DFT results

Ta2Ir2Au (P4/mbm, No. 127), Ti dopant on a Ta site, 8.33% Ti substitution by vdW-DF3-opt2 => density of electronic states g(E) within roughly 0.4 eV on either side of the Fermi level 0.617 states/eV per atom
La3Se2S (P-3m1, No. 164) by WC => density of electronic states g(E) within roughly 0.4 eV on either side of the Fermi level 0.593 states/eV per atom
Hf3Ti2W3C4 (P3m1), neutral W-on-Hf antisite (site 2 of 3), 48-atom cell by HSE06 (remark: doubtful: the cells may differ in a second way, such as a distortion that only some of them made, so their differences needn't come from the stated change) => density of electronic states g(E) within roughly 0.4 eV on either side of the Fermi level 0.460 states/eV per atom
ZrIrP (P31m), Ni substituting for Ir, 1 in 9 by HSEsol => density of electronic states g(E) within roughly 0.4 eV on either side of the Fermi level 0.370 states/eV per atom